DFT results

* cubic MoZn7 (#225), neutral C interstitial (C_i), Mo-rich environment, 32 atoms per supercell: DFT-PBEsol formation energy E_f 1.80 eV
* hexagonal Ga2TeSe (#187), neutral Li interstitial (Li_i), supercell size: 32 atoms, reference: pure elements: PET-OMAD-S+D3(BJ) (machine-learned potential) formation energy E_f -0.82 eV
* monoclinic HfZrSe3Te (#6), sheet, 3-layer-thick film: PBE+D3(BJ) (remark: doubtful) average DOS within approximately ±0.2 eV of the Fermi level 0.129 states/eV per atom
* (001)-oriented monoclinic TiGe2O6 surface (#5), 5.8 Å slab: DFT (LDA) electron affinity (EA) 5.02 eV
* (0001)-oriented trigonal Au2Cu surface (#164), 20.1 Å slab: DFT (LDA) theoretical band gap 0.00 eV
* (100)-oriented tetragonal BaSrF4 surface (#129), 4.2 Å slab: DFT-PBEsol surface formation energy 0.44 J m-2
* Au (Fm-3m), (110) surface, 22.9 Å film: DFT-r2SCAN average DOS within approximately ±0.2 eV of the Fermi level 0.280 states/eV per atom
* Mg4CaZnCl12, sheet: DFT-PBE VBM depth below vacuum 8.21 eV
* (100)-oriented monoclinic aluminum niobate surface (#12), 17.5 Å slab: PBE0@PBE electron affinity (EA) 3.38 eV
* monoclinic ScGa2Al3N6 (#12): DFT (LDA) volume per atom 8.9 Å^3/atom
* NaCl-type strontium selenide: DFT-PBE one-third of the trace of the high-frequency dielectric tensor 5.185, orientationally averaged refractive index in the long-wavelength limit 2.277, birefringence n∥ − n⊥ relative to the optic axis 0.000 [measured: electronic permittivity 4.33 (rock salt (B1)), refractive index 2.19 (at 656 nm)]
* tetragonal Hf2ZrTiO8 (#82): DFT (LDA) D_calc 8.239 g cm⁻³, mean nearest-neighbour distance 1.961 Å, lattice parameter a 4.964 Å, length of lattice vector c 10.21 Å, average nearest-neighbor distance around Hf (CN = 4) 2.086 Å, average nearest-neighbor distance around Zr (CN = 4) 2.043 Å